Simulation summary

- Nb16CuPt [Cmmm, #65]: DFT-HSE06 density of states within about 0.4 eV of the Fermi level 0.760 states/eV per atom
- Li10Zn4O9 [P42/nmc, #137], +1.5% (001) biaxial strain: DFT-PBEsol hole mass (harmonic mean over directions) 1.665 m_e, energy relative to the unstrained cell 2.433 meV/atom, mean in-plane stress, positive in tension 2.724 GPa
- CmPt2 [Fd-3m, #227], at 3 GPa: WC net moment 2.31 μB/atom
- MoPtSe2Te2 [P-3m1, #164]: rev-vdW-DF2 energy of formation -0.21 eV/atom
- Ni3Si [Fm-3m]: DFT (LDA) volume 10.1 Å³/atom
- ZrAgGa [P63/mmc]: DFT-HSE06 volume 18.4 Å³/atom
- Ni2TaAl [P4/mmm, #123]: DFT-PBEsol density of states within about 0.2 eV of the Fermi level 0.658 states/eV per atom, mean Fermi velocity 4.657 10⁵ m/s, shear modulus (Hill average) 84.34 GPa, Young's modulus (Hill average) 221.8 GPa, elastic constant C11 266.9 GPa, elastic constant C12 167.0 GPa
- Ag2CdGeSe2Te2 [P1, #1]: DFT-PBEsol volume 28.7 Å³/atom
- C14H10 [P21, #4]: DFT (LDA) calculated band gap 2.75 eV
- SiI3F [Pnma, #62], at 4.5 GPa: DFT (LDA) calculated band gap 2.71 eV
- LuSe5 [Cmcm], -1.5% biaxial strain in the (010) plane: TM calculated band gap 0.00 eV
- bcc argon [Im-3m, #229]: r2SCAN+D3(BJ) calculated smallest direct gap 9.561 eV; vs expt.: Ar (fcc, Fm-3m): band gap = 14.19 eV